Q: What does r²SCAN+rVV10 give for BeCsO4V (space group P63, #173)?
A: The modulus of rigidity (G) is 38 GPa and the Young's modulus E is 92 GPa.

Q: What does r²SCAN+U+rVV10 give for Cl6MnNi (space group R-3, #148)?
A: The modulus of rigidity (G) is 29 GPa and the Young's modulus E is 72 GPa.

Q: What does r²SCAN give for B2GeMo4V (space group I4/mcm, #140)?
A: The modulus of rigidity (G) is 151 GPa and the Young's modulus E is 381 GPa.

Q: What does r²SCAN give for LaNi2Ge2 (space group I4/mmm)?
A: The modulus of rigidity (G) is 41 GPa.

Task: estimate the r²SCAN result for FeNiP4 (space group P21, #4).
Answer: modulus of rigidity (G) 126 GPa and Young's modulus E 302 GPa

Q: What does r²SCAN give for LiAl2SbO6 (space group R3)?
A: The modulus of rigidity (G) is 102 GPa and the Young's modulus E is 257 GPa.

Q: What does r²SCAN+rVV10 give for TlCoMn3O8 (space group R-3m)?
A: The modulus of rigidity (G) is 33 GPa and the Young's modulus E is 85 GPa.

Task: estimate the r²SCAN result for Ruddlesden-Popper Ba2O4Zr.
Answer: modulus of rigidity (G) 59.4 GPa and Young's modulus E 152 GPa